Computed values

single Ir atom on free-standing monolayer 1H-MoTe<sub>2</sub> with one Te of the top layer substituted by O, where it lands from above | r2SCAN+rVV10 | atoms-in-molecules (AIM) charge on Ir -0.30 e | Hirshfeld atomic spin moment, Ir 0.28 Bohr magnetons | M<sub>tot</sub> 1 Bohr magnetons | minimum Ir–O separation 2.22 Å | minimum Ir–Mo separation 2.42 Å | minimum Ir–Te separation 2.47 Å
InGaZnO<sub>4</sub> (amorphous), Zn atom (bonded to 4 O; 3.92 Å from the defect) at an O vacancy (charge 0; the missing O was bonded to 2 In and 1 Zn; nearest metals In at 1.8 Å, In at 1.8 Å, Zn at 2.9 Å, Zn at 3.4 Å and Ga at 3.6 Å) | HSE06 on r2SCAN geometries (remark: such values missed their lab check; a learned potential made the glass) | ⁶⁷Zn quadrupolar coupling constant C_Q 28.1 MHz
sphalerite zinc selenide, B on the Zn site, charge +1, no free-carrier scattering, 1e20 defects/cm³ | PBEsol (partly with r2SCAN force constants) + T-matrix and Boltzmann transport (remark: the same calculation in r2SCAN missed its lab check on dopants that give free carriers; the defect's scattering is probably a little low) | average rate of phonon scattering by defects at 0.5 THz from bond-stiffness changes alone 0.026 ns⁻¹ | average rate of phonon scattering by defects at 1 THz from bond-stiffness changes alone 0.72 ns⁻¹ | average rate of phonon scattering by defects at 1.5 THz from bond-stiffness changes alone 9.2 ns⁻¹ | average rate of phonon scattering by defects at 2 THz from bond-stiffness changes alone 37 ns⁻¹ | average rate of phonon scattering by defects at 3 THz from bond-stiffness changes alone 61 ns⁻¹
neutral Rh atom interacting with a neutral Ag atom in vacuum, lowest electronic state found, classical scattering by the repulsive part of the potential, by centre-of-mass energy | scalar-relativistic CCSD(T) (remark: not checked against measurements) | σ<sub>m</sub> at 100 eV 4.98 Å² | σ<sub>m</sub> at 300 eV 3.19 Å² | σ<sub>m</sub> at 1000 eV 1.84 Å² | σ<sub>m</sub> at 3000 eV 1.02 Å²
polar Pca2₁ phase of Hf<sub>0.5</sub>Zr<sub>0.5</sub>O<sub>2</sub> with 6.25 cat.% Si, (001) film at -2% biaxial strain, one quasi-random Hf15Zr15Si2O64 cell | r2SCAN+rVV10 | Si effective coordination number 4.9 | average bond length l<sub>av</sub> of Si 1.738 Å | Hf effective coordination number 6.5 | average bond length l<sub>av</sub> of Hf 2.108 Å | Zr effective coordination number 6.6 | average bond length l<sub>av</sub> of Zr 2.121 Å
individual N atom on a suspended, defect-free hexagonal bilayer SiO<sub>2</sub> membrane, at the transition state for passing through | r2SCAN+rVV10 | out-of-plane distance from the sheet's midplane 2.26 Å | partial charge on N (Bader) -0.06 e | magnetic moment in the PAW sphere of N 2.04 μB | shortest distance between the guest N and the O atoms of the sheet 2.66 Å | shortest distance between the guest N and the Si atoms of the sheet 3.11 Å | maximal single-atom displacement in the host sheet 0.07 Å
In<sub>2</sub>O<sub>3</sub> (amorphous), metal with a share of the trapped electrons at interstitial H (charge -1; with two electrons trapped on metals) | r2SCAN ΔSCF (remark: not checked against measurements; a learned potential made the glass; without the cell's charged background, about 0.2 eV higher per unit of positive charge; most sites may ionize in a larger cell; some sites aren't minima in HSE06; most sites include a lasting rearrangement of the glass; most sites are probably less stable than at charge +1) | mean In 3d core-level binding-energy shift over 29 In sites (relative to the In mean in the defect-free film) -0.31 eV | In 3d XPS binding-energy shift from the element's average in the defect-free film (lowest of 29 sites occupied by In) -0.74 eV | In 3d chemical shift with respect to the average In 3d binding energy in the defect-free film, highest of 29 sites where that atom is indium 0.07 eV | In 3d BE shift vs. the defect-free film's In mean (average of the 4 sites with 3 O as bonded neighbors) -0.36 eV | In 3d BE shift vs. the defect-free film's In mean (average of the 20 sites with 4 O as bonded neighbors) -0.29 eV | In 3d BE shift vs. the defect-free film's In mean (average of the 5 sites with 5 O as bonded neighbors) -0.35 eV
tantalum disilicide in P6<sub>2</sub>22, hexagonal, Ni solute, rich limits set by the pure elements or spontaneous vacancies, ignoring other compounds | optB86b-vdW on r2SCAN geometries (remark: the same calculation in r2SCAN missed its lab check) | Ta-rich equilibrium activation enthalpy of diffusion via V_Si, with its most stable site as the zero of energy 2.47 eV | equilibrium E<sub>a</sub> for Si-vacancy-assisted diffusion from the ground-state site, Si-rich 3.15 eV
surface decomposition of H<sub>2</sub>O* to OH* + H* on the Si termination of Mo<sub>5</sub>Si<sub>3</sub>(110) | rev-vdW-DF2 | breaking O-H bond distance at the TS 1.23 Å | magnitude of the imaginary vibrational wavenumber at the saddle point, slab kept rigid 1380 cm^-1 | net Bader charge of the adsorbate at the transition state -0.32 e | E<sub>ZPE</sub>(TS) − E<sub>ZPE</sub>(IS) -0.16 eV
the gas-phase oxidative addition Mo(CO)5 + SiH4 → MoH(SiH3)(CO)5 | transition-state theory with Eckart tunneling on ωB97M-V//ωB97X-D3(BJ) (remark: this method missed its lab check on rates; a far lower saddle may exist; may be far slower at low pressure) | log₁₀ reaction probability per collision (100 °C, high-pressure limit) -6.4 | log₁₀ reaction probability per collision (200 °C, high-pressure limit) -5.8 | log₁₀ reaction probability per collision (300 °C, high-pressure limit) -5.3 | log₁₀ reaction probability per collision (400 °C, high-pressure limit) -5.0
gaseous AlH2(AsH3), name: (arsine)dihydridoaluminium | r2SCAN-D4//ωB97X-D3(BJ) (remark: not checked against measurements) | vertical ionization potential 6.89 eV | adiabatic ionization energy (AIE) 6.14 eV | vertical electron affinity EA_v 0.43 eV | electron affinity (adiabatic) 0.87 eV | anion vertical detachment energy 1.16 eV
O vacancy with added H near the amorphous Al<sub>2</sub>O<sub>3</sub>/amorphous In<sub>3</sub>GaZn<sub>2</sub>O<sub>8</sub> interface, 1.3 Å into the amorphous Al2O3 from interface 1 | DFT-r2SCAN (remark: one site in one model; includes a wider rearrangement of the stack; not checked against measurements) | hydrogen binding energy (positive when bound, relative to the free atom) for a charge-conserving reaction at q = +1 3.66 eV